Simulation summary

Q: What does r²SCAN with semicore states give for a Ga atom (bonded to 4 O at 1.85 to 1.92 Å) in amorphous mixed oxide of indium, gallium and zinc in the atomic proportions 1:3:6 (melt-quench model no. 6, without defects) (remark: such values missed their lab check; a learned potential made the glass)?
A: The ⁷¹Ga quadrupole coupling constant (C_Q) is 23.8 MHz.

Task: estimate the HSE06 result for the Au_Si–Naᵢ center in elemental silicon (Si) (charge -1, spin 1/2, about C1 symmetry, nucleus: Si with 3 Si at 2.32 to 2.40 Å, 1 Au at 2.46 Å and 1 Na at 2.76 Å, 3.85 Å from the atom with the most spin).
Answer: net unpaired spin inside the atomic Voronoi polyhedron 0.071 electrons, l = 0 projected spin population in the atom's PAW sphere 0.004 electrons, site-projected net spin of p character (PAW sphere) 0.024 electrons and integrated d spin density inside the atomic PAW sphere 0.002 electrons

Q: What does LDA give for a (100) TiO₂/SnO₂ SL (anatase) (2 and 2 cation planes in turn, stress-free, space group Pmna, the ideal anatase cell's axes) (remark: not checked against measurements)?
A: The unit-cell dimension a is 3.821 Å, the unit-cell dimension b is 3.885 Å, the unit cell parameter c is 9.918 Å and the volume per formula unit is 36.81 Å³.

Q: What does binary-encounter-Bethe (BEB) theory on G0W0 levels//ωB97X-D3(BJ) give for gaseous FeMe2 (name: dimethyliron) (remark: not checked against measurements)?
A: The maximum total EI cross section is 10.5 Å² and the electron energy at the peak of the ionisation cross section is 77 eV.

Task: estimate the r²SCAN+rVV10 result for a shorted capacitor of wurtzite Al0.67Sc0.33N (0001) on Pt(111) and under W-ended WN(0001) (8 cation planes thick, ordered alloy with zigzag chains of the rarer cation, fcc Pt and NiAs-type WN strained to fit the film, abrupt single-domain model, polarized toward the top interface) (remark: the same calculation in HSE06 missed its lab check).
Answer: n-type Schottky barrier with polarisation pointing away from the interface 1.81 eV, electron Schottky barrier height with polarization pointing toward the interface 1.50 eV, hole barrier height for polarization directed away from the interface 1.42 eV and p-type Schottky barrier with polarisation pointing towards the interface 1.74 eV

Q: What does PBEsol with a finer k-mesh on r²SCAN+rVV10 geometries give for a ferroelectric o-phase (Pca21) ZrO₂ (001) layer between two grounded Zr-terminated ZrB₂ (0001) contacts (single-domain film of 8 cation layers, sharp interfaces, ZrB₂ (AlB₂ structure) strained to the film lattice, P relative to cubic fluorite) (remark: the same calculation in HSE06 missed its lab check; the film became distorted at an interface)?
A: The n-type Schottky barrier with polarisation pointing away from the interface is 0.75 eV, the electron Schottky barrier height with polarization pointing toward the interface is 0.34 eV, the hole barrier height for polarization directed away from the interface is 3.07 eV and the p-type Schottky barrier with polarisation pointing towards the interface is 3.48 eV.

Task: estimate the ωB97X-D3(BJ) result for the gas-phase reaction of CpRu(CO)2Et with TiCl₄ to give CpRu(CO)2Cl and Ti(C₂H₅)Cl₃.
Answer: Δ‡S at 298 K and 1 bar (singlet PES, referenced to separated reactants) -176.6 J/(mol K) and ΔZPE‡ (singlet, relative to separated reactants) -2.1 kJ mol⁻¹

Task: estimate the binary-encounter-Bethe (BEB) theory on Hartree-Fock orbitals with an ωB97M-V threshold result for gaseous Pt(C2Me2)(CO)2 (name: (2-butyne)dicarbonylplatinum) (remark: not checked against measurements).
Answer: maximum total EI cross section 20.2 Å² and electron energy at the peak of the ionisation cross section 82 eV